Calculated properties

[r²SCAN + Landauer transport] Ru at the Σ7 (321) symmetric tilt boundary with a [-111] tilt axis in fcc copper, occupying Cu lattice sites, 4.18 solutes per nm² (remark: this method missed its lab check on pure metals' clean boundaries; what a magnetic solute adds depends strongly on the functional; the functionals differ on the solute's moment; may not be converged): RA_↑ = 1.09 fΩ m², RA_↓ = 2.00 fΩ m²
[r²SCAN + Landauer transport] Mn at the Σ13 (510) symmetric tilt boundary with a [001] tilt axis in bcc molybdenum, occupying Mo lattice sites, 3.95 solutes per nm² (remark: this method missed its lab check on pure metals' clean boundaries; the functionals differ widely on the added resistance; what a magnetic solute adds depends strongly on the functional; the functionals differ on the solute's moment; may not be converged): RA_↑ = 1.65 fΩ m², RA_↓ = 1.25 fΩ m²